First-principles data

When the reaction HfCl4 → HfCl4 (which only trades Cl with the surface, and is left with no bond to it) on Cu(100), with half a layer of Cl in fourfold hollows (c(2×2)) (1.01 nm² cell) is calculated with r2SCAN+rVV10, the Bader charge on the reacting Cu atom in the transition state is 0.22 e, the Bader charge on the reacting Hf atom in the transition state is 2.41 e and the Bader charge on the reacting Cl atom in the transition state is -0.64 e.